Au5 La5 Ni2 [C2/m] by r2SCAN → imaginary dielectric function ε<sub>2</sub> (interband only) at 0.5 eV 84, imaginary dielectric function ε<sub>2</sub> (interband only) at 0.75 eV 46, imaginary dielectric function ε<sub>2</sub> (interband only) at 1 eV 36, imaginary dielectric function ε<sub>2</sub> (interband only) at 1.25 eV 29, imaginary dielectric function ε<sub>2</sub> (interband only) at 1.5 eV 23, imaginary dielectric function ε<sub>2</sub> (interband only) at 2 eV 16
Mo2 V2 W1 [C2/m] by r2SCAN → imaginary dielectric function ε<sub>2</sub> (interband only) at 0.5 eV 105, imaginary dielectric function ε<sub>2</sub> (interband only) at 0.75 eV 60, imaginary dielectric function ε<sub>2</sub> (interband only) at 1 eV 43, imaginary dielectric function ε<sub>2</sub> (interband only) at 1.25 eV 38, imaginary dielectric function ε<sub>2</sub> (interband only) at 1.5 eV 32, imaginary dielectric function ε<sub>2</sub> (interband only) at 2 eV 27
As1 Ni6 Sn1 [P4/mmm] by r2SCAN → imaginary dielectric function ε<sub>2</sub> (interband only) at 0.5 eV 31, imaginary dielectric function ε<sub>2</sub> (interband only) at 0.75 eV 43, imaginary dielectric function ε<sub>2</sub> (interband only) at 1 eV 50, imaginary dielectric function ε<sub>2</sub> (interband only) at 1.25 eV 60, imaginary dielectric function ε<sub>2</sub> (interband only) at 1.5 eV 52, imaginary dielectric function ε<sub>2</sub> (interband only) at 2 eV 20
La1 Si4 Y2 [Immm] by r2SCAN → imaginary dielectric function ε<sub>2</sub> (interband only) at 3 eV 13, imaginary dielectric function ε<sub>2</sub> (interband only) at 5 eV 9.1
Y2Ni5Zn5 [Pmmm] by r2SCAN → imaginary dielectric function ε<sub>2</sub> (interband only) at 0.5 eV 83, imaginary dielectric function ε<sub>2</sub> (interband only) at 0.75 eV 47, imaginary dielectric function ε<sub>2</sub> (interband only) at 1 eV 35, imaginary dielectric function ε<sub>2</sub> (interband only) at 1.25 eV 25, imaginary dielectric function ε<sub>2</sub> (interband only) at 1.5 eV 18, imaginary dielectric function ε<sub>2</sub> (interband only) at 2 eV 11
Ca4 Cu3 Sb8 [P-4m2] by r²SCAN+rVV10 → imaginary dielectric function ε<sub>2</sub> (interband only) at 3 eV 5.6, imaginary dielectric function ε<sub>2</sub> (interband only) at 5 eV 7.2
ZrCu2Al2 [P4/nmm] by r2SCAN → imaginary dielectric function ε<sub>2</sub> (interband only) at 0.5 eV 50, imaginary dielectric function ε<sub>2</sub> (interband only) at 0.75 eV 36, imaginary dielectric function ε<sub>2</sub> (interband only) at 1 eV 26, imaginary dielectric function ε<sub>2</sub> (interband only) at 1.25 eV 15, imaginary dielectric function ε<sub>2</sub> (interband only) at 1.5 eV 14, imaginary dielectric function ε<sub>2</sub> (interband only) at 2 eV 14
CoO2 [Pbcn] by r²SCAN+U → imaginary dielectric function ε<sub>2</sub> (interband only) at 0.5 eV 8.8, imaginary dielectric function ε<sub>2</sub> (interband only) at 0.75 eV 9.6, imaginary dielectric function ε<sub>2</sub> (interband only) at 1 eV 14, imaginary dielectric function ε<sub>2</sub> (interband only) at 1.25 eV 18, imaginary dielectric function ε<sub>2</sub> (interband only) at 1.5 eV 12, imaginary dielectric function ε<sub>2</sub> (interband only) at 2 eV 4.3
Ag2 Y1 Zn4 [I4/mmm] by r2SCAN → imaginary dielectric function ε<sub>2</sub> (interband only) at 3 eV 16, imaginary dielectric function ε<sub>2</sub> (interband only) at 5 eV 5.3
Mn1 Ni2 Y1 [R-3m] by r2SCAN → imaginary dielectric function ε<sub>2</sub> (interband only) at 0.5 eV 70, imaginary dielectric function ε<sub>2</sub> (interband only) at 0.75 eV 44, imaginary dielectric function ε<sub>2</sub> (interband only) at 1 eV 33, imaginary dielectric function ε<sub>2</sub> (interband only) at 1.25 eV 29, imaginary dielectric function ε<sub>2</sub> (interband only) at 1.5 eV 26, imaginary dielectric function ε<sub>2</sub> (interband only) at 2 eV 21
Bi1 C1 Ga1 Y4 [Cmcm] by r2SCAN → imaginary dielectric function ε<sub>2</sub> (interband only) at 0.5 eV 27, imaginary dielectric function ε<sub>2</sub> (interband only) at 0.75 eV 26, imaginary dielectric function ε<sub>2</sub> (interband only) at 1 eV 21, imaginary dielectric function ε<sub>2</sub> (interband only) at 1.25 eV 20, imaginary dielectric function ε<sub>2</sub> (interband only) at 1.5 eV 20, imaginary dielectric function ε<sub>2</sub> (interband only) at 2 eV 14
Mo4 Nb5 Ti2 [C2/m] by r2SCAN → imaginary dielectric function ε<sub>2</sub> (interband only) at 0.5 eV 132, imaginary dielectric function ε<sub>2</sub> (interband only) at 0.75 eV 63, imaginary dielectric function ε<sub>2</sub> (interband only) at 1 eV 39, imaginary dielectric function ε<sub>2</sub> (interband only) at 1.25 eV 32, imaginary dielectric function ε<sub>2</sub> (interband only) at 1.5 eV 30, imaginary dielectric function ε<sub>2</sub> (interband only) at 2 eV 26
Al1 F6 Sr1 [Fm-3m] by r2SCAN → imaginary dielectric function ε<sub>2</sub> (interband only) at 3 eV 0.36, imaginary dielectric function ε<sub>2</sub> (interband only) at 5 eV 0.00
Pd1 Zn3 Zr12 [P4/mmm] by r2SCAN → imaginary dielectric function ε<sub>2</sub> (interband only) at 3 eV 12, imaginary dielectric function ε<sub>2</sub> (interband only) at 5 eV 6.4
Au3 La1 Pd2 [Imm2] by r2SCAN → imaginary dielectric function ε<sub>2</sub> (interband only) at 3 eV 12, imaginary dielectric function ε<sub>2</sub> (interband only) at 5 eV 8.8
Ir1 Zr4 [I4/m] by r2SCAN → imaginary dielectric function ε<sub>2</sub> (interband only) at 0.5 eV 65, imaginary dielectric function ε<sub>2</sub> (interband only) at 0.75 eV 56, imaginary dielectric function ε<sub>2</sub> (interband only) at 1 eV 46, imaginary dielectric function ε<sub>2</sub> (interband only) at 1.25 eV 33, imaginary dielectric function ε<sub>2</sub> (interband only) at 1.5 eV 29, imaginary dielectric function ε<sub>2</sub> (interband only) at 2 eV 22